Simulation summary

According to revPBE, L21 Zn<sub>2</sub>AuCu (remark: doubtful: it includes the strain energy of another functional's geometry) has a ΔH<sub>mix</sub> relative to CuZn (Pm-3m) and AuZn (Pm-3m) of 8.747 meV/atom.